* Mn2FePdNi4 intermetallic (P-4m2), m/n superlattice, m = 2, n = 2: GGA-PBEsol V/N 11.6 Å3/atom
* TiMoSi2 (titanium molybdenum silicide) (P-6m2): r²SCAN calculated density 5.588 g cm⁻³, mean nearest-neighbour distance 2.572 Å, lattice constant a 2.965 Å, lattice constant c 7.804 Å, average nearest-neighbor distance around Si (CN = 12) 2.781 Å
* MoSTe, sheet: PBE+D3(BJ) (remark: doubtful) electron affinity χ 3.28 eV
* AlInGa2Sb4 (P-4m2), 2 + 2 superlattice: PET-OMat-S (machine-learned potential) V/N 31.6 Å3/atom
* platinum dioxide (PtO2), two-dimensional (2D) nanosheet, 2L, θ = 180°, O aligned over a deeper O atom: MS2 computed band gap 1.84 eV
* ordered Hf0.5Zr0.5Cl4 (P2), m/n superlattice, m = 1, n = 1: r2SCAN+D3(BJ) calculated density 3.396 g cm⁻³, mean nearest-neighbour distance 2.380 Å, lattice constant a 6.195 Å, unit-cell edge length b 7.332 Å, lattice constant c 6.299 Å, β (conventional cell) 109.0 deg
* bismuth scandate (BiScO3) (R3c): HSE03 computed band gap 3.99 eV
* lead (Pb) (Fm-3m): GGA-PBEsol (remark: doubtful) D(E) averaged from about 0.4 eV below to about 0.4 eV above EF 0.502 states/eV per atom